Simulation summary

TaNiIrZn (I-4m2) by DFT-r2SCAN => electric field gradient (EFG) V<sub>zz</sub> at iridium nuclei -12.0 ×10²¹ V/m², EFG asymmetry (Ir) 0.00, magnitude of the Ir quadrupole coupling constant 236 MHz, highest ν<sub>NQR</sub>(Ir) 118 MHz
LaPd<sub>2</sub>Pt (P4/mmm) by DFT-r2SCAN => electric field gradient (EFG) V<sub>zz</sub> at platinum nuclei -24.6 ×10²¹ V/m², EFG asymmetry (Pt) 0.00
ordered PtIn<sub>0.5</sub>Al<sub>0.5</sub> (Pmmm) by DFT-r2SCAN => electric field gradient (EFG) V<sub>zz</sub> at platinum nuclei -10.8 ×10²¹ V/m², EFG asymmetry (Pt) 0.88
La<sub>2</sub>Co<sub>3</sub>IrP<sub>4</sub> (P-4m2) by DFT-r2SCAN => electric field gradient (EFG) V<sub>zz</sub> at iridium nuclei -3.73 ×10²¹ V/m², EFG asymmetry (Ir) 0.00
Ba<sub>6</sub>PtAu (P-31c) by DFT-r2SCAN => electric field gradient (EFG) V<sub>zz</sub> at barium nuclei -7.85 ×10²¹ V/m², EFG asymmetry (Ba) 0.31, magnitude of the Ba quadrupole coupling constant 44.8 MHz, highest ν<sub>NQR</sub>(Ba) 22.8 MHz, electric field gradient (EFG) V<sub>zz</sub> at platinum nuclei 0.76 ×10²¹ V/m², EFG asymmetry (Pt) 0.00
SrRhF<sub>6</sub> (P-1) by DFT-r2SCAN => electric field gradient (EFG) V<sub>zz</sub> at strontium nuclei -2.90 ×10²¹ V/m², EFG asymmetry (Sr) 0.50, magnitude of the Sr quadrupole coupling constant 21.4 MHz, highest ν<sub>NQR</sub>(Sr) 3.49 MHz, electric field gradient (EFG) V<sub>zz</sub> at rhodium nuclei -23.4 ×10²¹ V/m², EFG asymmetry (Rh) 0.05
Y<sub>2</sub>PtCu<sub>3</sub>Ga<sub>4</sub> (P-4m2) by DFT-r2SCAN => electric field gradient (EFG) V<sub>zz</sub> at platinum nuclei -9.56 ×10²¹ V/m², EFG asymmetry (Pt) 0.00
Y<sub>2</sub>CrAuC (P4/mmm) by DFT-r2SCAN => electric field gradient (EFG) V<sub>zz</sub> at gold nuclei 16.7 ×10²¹ V/m², EFG asymmetry (Au) 0.00, magnitude of the Au quadrupole coupling constant 221 MHz, highest ν<sub>NQR</sub>(Au) 110 MHz
HgVBr3 (P-1) by r²SCAN+U+rVV10 => electric field gradient (EFG) V<sub>zz</sub> at mercury nuclei -1.11 ×10²¹ V/m², EFG asymmetry (Hg) 0.50, magnitude of the Hg quadrupole coupling constant 10.4 MHz, highest ν<sub>NQR</sub>(Hg) 5.42 MHz
LaPt3Zn2 (P6/mmm) by DFT-r2SCAN => electric field gradient (EFG) V<sub>zz</sub> at platinum nuclei -20.5 ×10²¹ V/m², EFG asymmetry (Pt) 0.13
BaPtBi<sub>3</sub> (Pmn2<sub>1</sub>) by r²SCAN+rVV10 => electric field gradient (EFG) V<sub>zz</sub> at platinum nuclei -6.92 ×10²¹ V/m², EFG asymmetry (Pt) 0.25
Ba<sub>2</sub>AuZn (Amm2) by DFT-r2SCAN => electric field gradient (EFG) V<sub>zz</sub> at gold nuclei -17.9 ×10²¹ V/m², EFG asymmetry (Au) 0.96, magnitude of the Au quadrupole coupling constant 237 MHz, highest ν<sub>NQR</sub>(Au) 135 MHz